crystal  symmetry  case  functional  remark  result
AgBaGaMg$_{2}$  #107  neutral v$_{\mathrm{Ba}}$, 25-site supercell, all Δμ = 0 relative to the elemental phases  WC  doubtful: it includes the strain energy of another functional's geometry  defect formation enthalpy ΔH$_{f}$ 3.3 eV
tetragonal SrTiO3  I4/mcm  K substituting for Ti, 1 in 8  r2SCAN  -  a-axis length 5.562 angstrom; c lattice constant 8.142 angstrom; mean distance between the dopant and its 6 nearest neighbours 2.343 angstrom; change in average atomic volume 5.707 %